Computed values

Compound	Symmetry	System	Method	Remark	Result
production of CH<sub>2</sub>⁻ plus SiH<sub>3</sub> by dissociative attachment of a free electron to vapor-phase CH<sub>2</sub>SiH<sub>3</sub>	-	parent molecule: silylmethyl radical	ωB97M-V//ωB97X-D3(BJ)	not checked against measurements	thermochemical threshold energy at 0 K 3.56 eV
β-Ga2O3	C2/m	Se on O's site, threefold (two octahedral Ga neighbors) O site, neutral, 1e20 defects/cm³	PBEsol (partly with r2SCAN force constants) + T-matrix and Boltzmann transport	the same calculation in r2SCAN missed its lab check; the longest shear waves are probably too slow	mean phonon-defect scattering rate from the force-constant change alone (1 THz) 0.15 ns⁻¹
B3 AlP	-	phosphorus monovacancy (V_P), defect charge +1, conc. 1E20 cm-3, temp. 300 K, relaxation-time approx., w/o free-carrier scattering	PBEsol (partly with r2SCAN force constants) + T-matrix and Boltzmann transport	the same calculation in r2SCAN missed its lab check on dopants that give free carriers; the defect's scattering is probably a little low; a lower structure may have been missed; this charge state may not be the stable one; rough, as an atom is too loosely held to be harmonic	phonon frequency (below which 50% of the heat is carried) 2.7 THz; phonon mean free path (below which 50% of the heat is carried) 48 nm
the gas-phase abstraction AlH(CH3)2 + CH3 → AlH(CH2)(CH3) + CH4	-	-	CCSD(T)//ωB97X-D3(BJ)	-	reaction enthalpy at 298 K -28.5 kJ/mol
wurtzite GaN with 25% Ca and 25% Ti on the cation sublattice	-	0 GPa, Ga<sub>24</sub>Ca<sub>12</sub>Ti<sub>12</sub>N<sub>48</sub> quasirandom supercell, single configuration	HSE06 hybrid DFT	not checked against measurements	static permittivity perpendicular to c (at fixed strain) 11.73; static permittivity along c (at fixed strain) 13.85
loss of neutral PF<sub>3</sub> from IrH(PF<sub>3</sub>)<sub>3</sub>⁻ to form IrH(PF<sub>3</sub>)<sub>2</sub>⁻ in the gas phase	-	-	ωB97M-V//ωB97X-D3(BJ)	not checked against measurements	dissociation energy at 0 K 2.19 eV
RhCl(PF₃)₂ on NH-precovered Rh(111) (5.7 NH/nm²)	-	1.57 nm² cell	RPBE//rev-vdW-DF2	the same calculation in rev-vdW-DF2 missed its lab check on clean surfaces	adsorption energy (negative if bound) -1.22 eV
amorphous In-Ga-Zn oxide (In:Ga:Zn = 1:3:2)	-	O atom (bonded to 1 In and 2 Ga at 1.86 to 2.24 Å), defect-free, quenched sample 7	HSE06 on r2SCAN geometries	such values missed their lab check; a learned potential made the glass	quadrupole coupling C_Q of ¹⁷O 6.37 MHz
In-substituted wurtzite Al<sub>0.75</sub>Sc<sub>0.25</sub>N (16.7% cation-site substitution)	-	zero stress, single Al<sub>28</sub>Sc<sub>12</sub>In<sub>8</sub>N<sub>48</sub> SQS, homogeneous polarization switching via the nonpolar h-BN-like phase	r2SCAN meta-GGA	not checked against measurements	switching barrier 185.8 meV per formula unit; energy of the reversed state relative to the start, with the dopants left in place 2.9 meV per formula unit; spontaneous polarization (half the charge switched along c) 116.0 μC/cm²
a-InGaZnO<sub>4</sub>	-	O atom (of a hydroxyl; neighbours Ga at 2.02 Å (which has 5 O), Zn at 2.02 Å (5 O), Ga at 2.08 Å (5 O); H at 0.970 Å; 0.97 Å from the defect) at interstitial H (charge +1; as a hydroxyl; nearest metals Ga at 2.4 Å, Ga at 2.7 Å, Zn at 2.7 Å, Ga at 2.8 Å and Ga at 3.2 Å)	HSE06 ΔSCF on r2SCAN geometries	a learned potential made the glass; includes a lasting rearrangement of the glass; without the cell's charged background, about 0.2 eV higher per unit of positive charge	core-level O 1s binding-energy shift (relative to its element's mean in the defect-free film) 1.99 eV
In-Ga-Zn oxide (amorphous, 1:1:2 metal atomic ratio)	-	defect-free quenched configuration #3	LAK ΔSCF on r2SCAN geometries	such values missed their lab check; a learned potential made the glass	change in the mean binding-energy difference O 1s less In 3d (relative to crystalline In2O3) 0.13 eV; change in the mean binding-energy difference O 1s less Ga 2p (relative to crystalline β-Ga2O3) -0.29 eV; change in the mean binding-energy difference O 1s less Zn 2p (relative to crystalline ZnO) -0.39 eV
SnCl<sub>4</sub> + AlH<sub>3</sub> → SnHCl<sub>3</sub> + AlH<sub>2</sub>Cl (gas-phase ligand exchange)	-	-	ωB97M-V//ωB97X-D3(BJ)	not checked against measurements	reaction enthalpy at 298 K -95.5 kJ/mol; Gibbs energy of reaction at 100 °C and 1 bar -105.5 kJ/mol; Gibbs energy of reaction at 200 °C and 1 bar -108.4 kJ/mol; Gibbs energy of reaction at 300 °C and 1 bar -111.4 kJ/mol; Gibbs energy of reaction at 400 °C and 1 bar -114.5 kJ/mol
rearranged form of bare C54-TiSi2(001), after adsorbing 0.6 Cl per nm²	-	reaction 1/2 Cl2(g) → Cl(surface), cell area 1.57 nm²	rev-vdW-DF2//r2SCAN+rVV10	not checked against measurements; a rebuilt layer, which a real surface needn't reach	mean reaction energy (from zero up to this coverage) -2.61 eV
conversion of H<sub>2</sub>O* and O* into 2 OH* on NiAl(110) terminated by both aluminum and nickel	-	-	r2SCAN+rVV10//rev-vdW-DF2	not checked against measurements	reaction energy (each species adsorbed separately) -0.14 eV
gaseous CF2=C=CF2⁺	-	doublet, cation of: tetrafluoroallene	ωB97X-D3(BJ)	-	zero-point energy 0.756 eV; lowest harmonic wavenumber 74 cm-1; highest harmonic wavenumber 1696 cm-1
ordered Ge<sub>0.25</sub>Si<sub>0.75</sub>	P-4m2, tetragonal	Co-for-Si substitution (CoSi), ordered alloy, 1c site with 4 Si nearest neighbors at an average distance of 2.36 Å	G0W0 from r2SCAN + r2SCAN relaxation energies	less sure for a partly filled d or f shell; not converged with the cell's size; not checked against measurements	transition level above valence band (+1/0) 0.40 eV; transition level above valence band (0/-1) 0.73 eV
(101) surface of α-cristobalite SiO<sub>2</sub> with a single-silanol density of 4.9 nm⁻²	-	ordered monolayer of the aminosilane C16H34F3NSi (O-H* + R-SiMe2(NMe2) → O-SiMe2R* + HNMe2, R = 12,12,12-trifluorododecyl), areal density 2.45 nm⁻², 2-molecule supercell	BEEF-vdW on rev-vdW-DF2 geometries	not checked against measurements	reaction energy per molecule (from the uncoated surface and the gas, negative if favourable) -1.68 eV
CH<sub>2</sub>NH<sub>2</sub>* dissociation to CH<sub>2</sub>NH* + H* at the (111) surface of molybdenum	-	-	rev-vdW-DF2	not checked against measurements	reaction energy (each species adsorbed separately) -0.59 eV
bare (0001) face of ruthenium	-	reaction [C6H17N2Si]* + Ru(chd)(CO)3 → [C6H17N2Si]Ru(chd)(CO)2* + CO (Ru(chd)(CO)3 = tricarbonyl(1,3-cyclohexadiene)ruthenium) at a full inhibitor layer of bis(dimethylamino)dimethylsilane (bound by SiMe2(NMe2)2 → SiC6H17N2* + ½ H2; 1.9 per nm²), at a gas pressure of 10 Pa, in a 1.57 nm² simulation cell	transition-state theory on r2SCAN+rVV10	not checked against measurements; a spectator ligand has slipped on or left its metal; from a constrained structure, not a true saddle; the true top may be higher; with estimated vibrations	log10 of the net rate per site in s⁻¹, ignoring competing reactions (150 °C) -20.8; log10 of the net rate per site in s⁻¹, ignoring competing reactions (250 °C) -17.6; log10 of the net rate per site in s⁻¹, ignoring competing reactions (350 °C) -15.4
Hf(NMe2)4 adsorbed on a free monolayer of WSe2	-	molecular adsorption, coverage 0.66 nm⁻²	rev-vdW-DF2//r2SCAN+rVV10	not checked against measurements	adsorption energy (negative if bound) -0.64 eV
corundum (Al<sub>2</sub>O<sub>3</sub>)	-	Cl-for-O substitution (ClO), charge +1, atom: O with 4 Al at 1.77 to 2.05 Å, 3.9 Å from the defect	r2SCAN ΔSCF	such values missed their lab check	core-level O 1s binding-energy shift (relative to the perfect crystal) 0.72 eV; initial-state part of the O 1s shift (relative to the perfect crystal) 0.64 eV; final-state (screening) part of the O 1s shift (relative to the perfect crystal) 0.08 eV
O vacancy with added NH near the a-SiO<sub>2</sub>/a-InGaZnO<sub>4</sub> interface	-	distance from interface 1 into the amorphous SiO<sub>2</sub>: 5.6 Å	r2SCAN meta-GGA	one site in one model; shallow levels aren't counted	stable charge with the Fermi level at the VBM of amorphous InGaZnO4 1 e; stable charge with the Fermi level at the CBM of amorphous InGaZnO4 0.00 e
zinc-blende GaAs	F-43m	interstitial O, charge 0, atom: Ga with 1 O at 1.83 Å and 3 As at 2.42 to 2.43 Å, 1.8 Å from the defect	HSE06 ΔSCF on r2SCAN geometries	such values missed their lab check, which had only other elements; one k-point can split like atoms by about 0.3 eV; it probably gave Ga-O's shift in GaAs the wrong sign	core-level Ga 2p binding-energy shift (relative to the perfect crystal) -0.23 eV
hydrolytic Si–N scission mediated by aqueous NH<sub>3</sub> in a Si(NH<sub>2</sub>)<sub>2</sub>F-NHSiH<sub>3</sub> cluster representing silicon nitride	-	with 3 extra explicit water molecules and 1 M etchant, via an associative route	PBE0-D3(BJ)/SMD//B3LYP-D4	this method missed its lab check; in ωB97M-V/SMD it lies below a neighboring minimum, so is no barrier from that side	Gibbs energy of the second transition state relative to the separated reactants (H transfer, 25 °C) 14.4 kJ/mol; Gibbs energy of the third transition state relative to the separated reactants (H transfer, 25 °C) -10.8 kJ/mol